Calculated properties

When AuCsClF₂ (space group #12) is calculated with PBEsol, the bulk modulus B0 is 10 GPa.
When the Mo₃W₄ (11-20) surface (space group #160) (slab thickness = 4.4 Å) is calculated with EAM (force field), the surface energy is 2.4 J m⁻².
We ran vdW-DF3-opt2 on the GaCuAu₄ (010) surface (space group #65) (slab thickness = 21.7 Å) and found that its computed E_gap is 0.0 eV.
When L12 Rh₃Ta is calculated with WC, the DOS within ~0.4 eV of EF is 0.598 states/eV per atom.
We ran HISS on the Ni₄Co (101) surface (space group #87) (slab thickness = 8.8 Å) (remark: doubtful: the cells may be in different spin or electronic states, so their differences needn't come from the stated change) and found that its DOS within ~0.2 eV of EF is 0.178 states/eV per atom, its near-EF spin polarization is 8.84 % and its largest atomic spin magnetic moment is 1.931 μB.
When the Zn₂Ca₃Sr (110) surface (space group #99) (slab thickness = 5.3 Å) is calculated with BLYP, the computed E_gap is 0.0 eV.
We ran TM on Mg substituting for Al (site 4 of 4) in In3Al4As4Sb3 (space group Cm) (1 in 12) (remark: doubtful: it includes the strain energy of another functional's geometry) and found that its substitution energy is 0.1 eV.
We ran HSE06 on a neutral Y-on-Zn antisite defect in ZnInYS₃ (space group #63) (36-atom simulation cell) (remark: doubtful: two programs disagree under PBEsol) and found that its computed widest band gap in the vicinity of the Fermi level is 0.717 eV and its net spin magnetic moment per cell is 1 μB.
When a neutral Ga-on-P antisite defect (site 1 of 4) in Al₂Ga₅P₄Sb₃ (space group #8) (42-atom simulation cell) is calculated with r²SCAN (remark: doubtful: the moment doesn't fit the electron count, so bands are partly filled on this k-mesh), the net spin magnetic moment per cell is 0.723 μB and the largest atomic spin magnetic moment is 0.122 μB.
When the InPt₂Sc (110) surface (space group #123) (slab thickness = 21.9 Å) is calculated with r²SCAN, the DOS within ~0.2 eV of EF is 0.385 states/eV per atom.
We ran HSE12 on In2Al2PSb3 (space group Cmm2) and found that its electron effective mass m* is 0.18 mₑ.
When NiCo₂Ru₃ (space group #156) is calculated with HSE06, the net magnetization is 0.9 μB per atom.
We ran v2-sregTM on the (100) surface of Sr2Pd2Bi3 (space group C2/m) (10.6 Å film) and found that its work function is 3.2 eV.
We ran r2SCAN+D3(BJ) on a Cl atom occupying an O lattice site (site 4 of 4) in ZnBa₂Si₂O₇ (space group #15) (site fraction 1/14) and found that its substitution energy is 4.9 eV.
We ran WC on a sheet of BiSbSe3 and found that its CBM depth below vacuum is 5.1 eV.
We ran HSE06 on Zr3TiO8 (space group I-42m) and found that its computed widest band gap in the vicinity of the Fermi level is 5.084 eV and its computed energy separation between the highest filled and lowest empty states is 5.084 eV.